DFT results

r²SCAN gives iron germanide (FeGe) [C2/m] a formation energy of 0.03 eV per atom.

r²SCAN gives 2H-AgGaO2 [P63/mmc] (at 300 K) a lattice thermal conductivity of 23 W/(m K), an isotopically pure lattice thermal conductivity of 24 W/(m K), a lattice thermal conductivity in 100 nm grains of 15 W/(m K), a lattice thermal diffusivity of 8.5 mm²/s, an isochoric heat capacity of 2.75 MJ/(m³ K) and a heat capacity weighted anharmonic linewidth percent of frequency of 1.5.

r²SCAN gives weberite-type Sm3TaO7 [C2221] (remark: signs depend on the cell's orientation) a Pockels coefficient (r41) of 0.62 pm/V, a Pockels coefficient (r63) of -0.30 pm/V and a Pockels coefficient (r52) of 0.09 pm/V.

HSE06 with spin–orbit coupling predicts that bismuth copper oxyselenide (BiCuOSe) [P4/nmm] has a undoped Seebeck coefficient with scattering by density of states (600 K) of -560 μV/K and a undoped Seebeck coefficient with scattering by density of states (900 K) of -369 μV/K.

r²SCAN gives EuMnSbF [P4/nmm] (evaluated at temperature T = 300 K) a median free path (heat carriers) of 17 nm, a median speed (heat carriers) of 1.7 km/s and a median lifetime (heat carriers) of 9.9 ps.

r²SCAN gives orthorhombic beryllium silicon nitride [Pna21] a highest mode slope of 3.5 cm-1/GPa, a highest mode Gruneisen parameter of 0.87, a least Gruneisen parameter of modes from 50 cm-1 of 0.03 and a bulk modulus of 236 GPa.

r²SCAN gives Ba3Sr2Si2N6 [C2/c] (evaluated at temperature T = 300 K) a cubic forces at classical thermal displacements percent of harmonic of 15, a four phonon percent of heat carrying phonons scattering of 8 and a tunnelling percent of conductivity of 12.

r2SCAN+U predicts that NiSb(PO4)2 [P21/m] (remark: has imaginary modes; without LO-TO splitting) has a highest zone-center phonon of 1215 cm⁻¹.

r2SCAN+U+rVV10 predicts that O1-nickel dioxide [P-3m1] has a highest mode slope of 1.5 cm-1/GPa, a highest mode Gruneisen parameter of 0.09, a least Gruneisen parameter of modes from 50 cm-1 of 0.09 and a bulk modulus of 43 GPa.

r2SCAN+rVV10 gives gamma-indium monoselenide [R3m] a thermal expansion at 300 K (a) of 8.5 ppm/K, a thermal expansion at 300 K (b) of 8.5 ppm/K and a thermal expansion at 300 K (c) of 13.4 ppm/K. In the lab, InSe (phase not stated) shows a linear thermal expansion coefficient of 16 10⁻⁶/K (in the basal plane, 300 K) and a linear thermal expansion coefficient of 12.4 10⁻⁶/K (along c, 300 K).

r2SCAN and r2SCAN+rVV10 gives Mg2SiSe4 [I-42m] a static dielectric constant of 7.1.

r²SCAN gives Ca3PbH2 [Cmcm] (remark: without LO-TO splitting) a highest zone-center phonon of 1114 cm⁻¹.

r²SCAN gives SmCuSb2 [P4/nmm] a superconducting temperature at other mu star without 4f moments (0.10) of 0.41 K and a superconducting temperature at other mu star without 4f moments (0.16) of 0.00 K.

r²SCAN predicts that Mg5CdS6 [C2/m] (evaluated at temperature T = 300 K) has a cubic forces at classical thermal displacements percent of harmonic of 20 and a four phonon percent of heat carrying phonons scattering of 13.

r²SCAN gives BaMgTaN3 [Cmcm] (remark: without LO-TO splitting) a highest zone-center phonon of 817 cm⁻¹.

r²SCAN predicts that the Co 2p core level of CoInSn [Fddd] (reference: CoTe2, in space group 164) has a binding energy from the Fermi level of 777.75 eV, a binding energy shift of -0.31 eV, an initial state part of the shift of 0.06 eV and a screening part of the shift of -0.37 eV.